HISS predicts that platinum incorporated on the titanium sublattice (PtTi) in tetragonal SrTiO3 (net spin 0 μB at charge 0 and 1 μB at charge -1) (remark: depends on the cell's size; may include a distortion of the host itself; from an extrapolated curve; such barriers missed their lab check, and real ones can be far lower) has a ΔEb for e⁻ capture (Marcus), initial charge state 0 of 0.24 eV and a hole capture barrier from Marcus theory (initial charge state -1) of 0.79 eV.
r2SCAN gives lead incorporated on the aluminum sublattice (PbAl) in rhombohedral perovskite LaAlO3 a nearest-neighbour Pb–O distance, charge state +1 of 2.07 Å, a distance of the Pb atom from the lattice site, charge +1 of 0.00 Å, a nearest-neighbour Pb–O distance, charge state -1 of 2.22 Å and a distance of the Pb atom from the lattice site, charge -1 of 0.36 Å.
CCSD(T)//ωB97X-D3(BJ) predicts that gas-phase PH2⁺ production via e⁻ + PH2(NiPr2) → PH2⁺ + NiPr2 + 2e⁻ (remark: not checked against measurements) has a thermodynamic threshold energy at 0 K of 12.51 eV.
HSE06-D3(BJ)//r2SCAN+rVV10 predicts that the reaction O-AlMe(OiPr)* + H2O → O-Al(OH)(OiPr)* + CH4 (co-reactant's ligand exchange; following O-H* + AlMe2(OiPr) → O-AlMe(OiPr)* + CH4; the grafted Al is bonded to one O and one OH of the surface) on amorphous Ta2O5 with 4.7 OH per nm² (1.27 nm² cell) (remark: not checked against measurements; one patch of a glass that a learned potential made) has an energy of adsorption before reaction, with negative values for bound states of -0.75 eV, a reaction energy from separated reactants to separated products of -1.23 eV, a ΔE_rxn from the separated reactants to the separated products, at the most favourable site found of -1.32 eV, an energy of the adsorbed products relative to the separated reactants, before desorption of -1.52 eV and an energy needed to release the adsorbed product into the gas phase of 0.29 eV.
r2SCAN predicts that Al_i migration in orthorhombic ZrSi2 (Cmcm) (axes c < a < b) has a Bader charge of Al in the lowest-energy configuration of 2.00 e, a local magnetic moment on Al in the most stable configuration of 0 μ_B, a defect relaxation volume in the ground state of 18.7 Å3, a d_min(Al-Si) in the lowest-energy configuration of 2.35 Å and a d_min(Al-Zr) in the lowest-energy configuration of 2.89 Å.
r2SCAN predicts that an O atom (bonded to 3 In and 1 Ga; 3.41 Å from the defect) at an O vacancy with one H 3.9 Å away (charge -1; as H on metal; the missing O was bonded to 2 In and 1 Ga; the metals nearest to the vacant site are In at 1.6 Å, In at 2.0 Å, In at 2.9 Å, In at 3.5 Å and Ga at 3.5 Å) in InGaZnO4 in a low-density amorphous state at 5.24 g/cm³ (remark: such values missed their lab check; a learned potential made the glass; metals trap two of the electrons, and in HSE06 such forms are almost never as stable as charge +1) has an electric quadrupole coupling constant C_Q of the O-17 nucleus of -3.24 MHz and an electric-field-gradient (EFG) asymmetry η of 0.81.
HSE06 ΔSCF on r2SCAN+rVV10 geometries predicts that a Zn atom (in C2H5Zn; bonded to C, and to 2 O of the surface) of the adsorbed product of the step O-H* + ZnEt2 → O-ZnEt* + C2H6 on Ge(100)-(2×1), with one OH and one H on each dimer, and every OH on the same side of the row (coverage 0.78 per nm²) (remark: its lab check passed, but had no case like this; its calibration, in a metal, may not carry over; the product may have lower forms) has a BE(Zn 2p3/2) relative to E_vac of the surface prior to adsorption (single-line experimental calibration) of 1026.66 eV.
r2SCAN+rVV10 predicts that a neutral Ga atom on Si's site in clean Si(001)-(2×1) capped with a single atomic layer of As (2.36 nm² cell) (remark: this method missed its lab check; includes a rearrangement of the surface) has a ΔE(9→3) under a dimer row, negative when favorable of 0.15 eV.
PBEsol predicts that the band of the bend of CH bonded to two C and Co (mixed with the bend of CH bonded to two C; the highest in wavenumber of 3 such; 2 modes per cell) at the reacting site after the step aniline → NHPh* + H* (aniline dissociates at a bond to H) on clean (0001) surface of cobalt (0.8 nm² cell) (remark: not checked against measurements; the product may have lower forms) has an IR intensity per cell with the field normal to the surface of 0.2 km/mol.
r2SCAN+rVV10 gives the band of the Si-N stretch of NH2 bonded to Si (2 modes per cell) at the reacting site before the step N-H* + SiMe3Cl → N-SiMe3* + HCl on β-Si3N4(0001) with 6.0 NH2/nm² and 6.0 NH/nm² (1.5 nm² cell) (remark: such values missed their lab check in r2SCAN+rVV10) a harmonic wavenumber of the lowest mode in the band of 833 cm⁻¹, an ω_harm (highest mode of the band) of 842 cm⁻¹, a harmonic infrared absorption frequency for surface-normal polarisation of 842 cm⁻¹ and an ω_harm (E ∥ surface) of 835 cm⁻¹.
HSE06 gives an As vacancy near the interface of pseudomorphic In0.5Al0.5As on In0.5Ga0.5As(001) (2.2 Å into the In0.5Al0.5As from interface 1, at a site bonded to 2 Al + 2 In) (remark: one site in one model; the defect moves or rebonds away from this site; includes a wider rearrangement of the stack; not converged with the cell's size; this method missed its lab check) an effective correlation energy U (negative for negative-U behavior), charge state -2 of -0.20 eV.
rev-vdW-DF2//r2SCAN+rVV10 gives the removal of one surface atom as PBr3(g) on Br-adsorbed InP(110) (θ = 2.7 Br/nm², initially adsorbate-free surface) (1.47 nm² cell) (remark: not checked against measurements; a rebuilt layer, which a real surface needn't reach; an upper bound) an energy required for removal at the least strongly held site found, any ligands being taken from the surface of 3.98 eV.
HSE06 on r2SCAN+rVV10 geometries predicts that Al- and Ta-codoped o-HfO2 (Pca2₁), Al at 6.25% and Ta at 6.25% of the cation sublattice ((001) film at -2% biaxial strain, one quasi-random Hf28Al2Ta2O64 cell, uniform polarization reversal with the polar and spacer layers swapping roles) (remark: not checked against measurements) has a ferroelectric switching barrier of 84.5 meV per formula unit.
DD-PBE0 on HSE06 geometries gives the titanium–strontium complex (TiHf–SrHf) in ordered Hf0.5Zr0.5O2 (Pc) (polar orthorhombic phase, Hf and Zr in alternate (001) planes, charge -1, spin 1/2, about C1 symmetry, nucleus: Zr with 7 O at 2.02 to 2.30 Å, 3.97 Å from the atom with the most spin) (remark: this charge is never the stable one; the isotropic part lacks core polarization) a Zr-91 spin-dipolar hyperfine constant A_dip (A∥ = A_iso + 2A_dip) of -5.42 MHz.
HSE06 predicts that platinum at a substitutional site (PtC) in cubic diamond (C) (charge +1, spin 1/2, about C3v symmetry, nucleus: Pt with 7 C at 1.86 to 2.52 Å, part of the defect, 1.86 Å from the atom with the most spin) (remark: transition-metal guests' couplings missed their lab check; much of the isotropic part may be the PAW potential's error; the orbital term is left out, and may be large) has a smallest-magnitude principal value of the ¹⁹⁵Pt hyperfine tensor of -775 MHz, a principal component of A(¹⁹⁵Pt) with the middle absolute value of -775 MHz, a platinum-195 hyperfine interaction principal value of largest magnitude of 1015 MHz and a core-polarization term of ¹⁹⁵Pt A_iso of -198 MHz.
r2SCAN+rVV10 gives calcium-doped Hf0.75Zr0.25O2, antipolar orthorhombic phase (Pbca), 3.12% of cation sites doped, 1.56% of oxygen sites vacant as compensation (stress-free, one quasi-random Hf23Zr8CaO63 cell) a volume per cation of 33.28 Å3.